Calculated properties

The recoil ejection of AlBr from the surface of initially clean Al(110) surface with Br at a coverage of 4.4 × 10¹⁴ cm⁻² (3.15 eV center-of-mass recoil of AlBr along the outward normal, with its Al atom 2.31 Å below the highest atom and 7 Al-Al bonds to the substrate, cell area 0.90 nm², T = 0 K, one trajectory) was studied in r2SCAN molecular dynamics, where its force on the AlBr group directed back towards the surface at 23.21 fs equals 1.13 eV/Å, its force on the AlBr group directed back towards the surface at 46.58 fs equals 1.32 eV/Å, its force on the AlBr group directed back towards the surface at 73.85 fs equals 1.16 eV/Å, its force on the AlBr group directed back towards the surface at 105.02 fs equals 0.89 eV/Å, its force on the AlBr group directed back towards the surface at 147.87 fs equals 0.79 eV/Å and its force on the AlBr group directed back towards the surface at 202.41 fs equals 0.47 eV/Å.